Computed values

With HSE06 on r2SCAN geometries, we obtain for a Zn atom (bonded to 4 O at 1.95 to 2.01 Å) in amorphous InGaZnO4 (defect-free, quenched sample 7) (remark: such values missed their lab check; a learned potential made the glass) a ⁶⁷Zn C_Q of 20.8 MHz.